Simulation summary

Crystal & Symmetry & Functional & Result \\
\hline
Mg$_8$V$_5$O$_{16}$ & Cm, monoclinic & r2SCAN+U & crystallographic density D$_x$ 3.98 g/cc; energy relative to the most stable decomposition products 68 meV per atom \\
TaAl$_5$ & P4/nmm, tetragonal & vdW-DF-cx & crystallographic density D$_x$ 5.46 g/cc; energy relative to the most stable decomposition products 41 meV per atom; electronic density of states at the Fermi level N(E$_F$) 0.30 per eV per atom \\